Computed values

transition-state theory on HSE06-D3(BJ)//r²SCAN+rVV10 with a ωB97M-V cluster correction gives the reaction Cl* + H* → HCl(g) (recombinative desorption) at neighbouring atoms of two dimers in one row (Si-Cl and Si-H) on otherwise hydrogen-covered germanium (001)-(2×1) surface with a silicon top layer (2.56 nm² cell) (remark: r2SCAN+rVV10 missed its lab check on barriers; a state with two lone dangling bonds may have a lower, spin-polarized form; the products lie above the transition state; the saddle may be that of another motion) a log10 of k in 1/s for the activated step at a temperature of 300 °C of -14.1, a log10 of k in 1/s for the activated step at a temperature of 400 °C of -10.0 and a log10 of k in 1/s for the activated step at a temperature of 500 °C of -7.0.
transition-state theory on rev-vdW-DF2//r²SCAN+rVV10 predicts that the reaction GeH3* + H* → GeH2* + H2(g) (elimination from an adsorbed fragment; the group's H leaves with the other site's H, and its Ge atom bonds to that site) at the two atoms of one dimer (Si-GeH3 and Si-H) on otherwise H-covered Si(001) with a (2×1) reconstruction (2.36 nm² cell) (remark: not checked against measurements; a lower path may exist; the saddle may be that of another motion) has a log10 of k in 1/s for the activated step at a temperature of 400 °C of -3.0, a log10 of k in 1/s for the activated step at a temperature of 600 °C of 1.2, a log10 of k in 1/s for the activated step at a temperature of 800 °C of 3.8 and a log10 of k in 1/s for the activated step at a temperature of 1000 °C of 5.7.
transition-state theory on HSE06-D3(BJ)//r²SCAN+rVV10 predicts that the reaction O-SiH2(NEt2)* → O-SiH2(NHEt)* + CH2=CH2 (alkene elimination; following O-H* + SiH2(NEt2)2 → O-SiH2(NEt2)* + HNEt2; the grafted Si is bonded to one O of the surface) on OH-covered a-SiO2 with 4.1 OH nm⁻² (1.45 nm² cell) (remark: not checked against measurements; one patch of a glass that a learned potential made) has a log10 of k in 1/s for the activated step at a temperature of 100 °C of -14.0, a log10 of k in 1/s for the activated step at a temperature of 200 °C of -8.3, a log10 of k in 1/s for the activated step at a temperature of 300 °C of -4.5 and a log10 of k in 1/s for the activated step at a temperature of 400 °C of -1.9.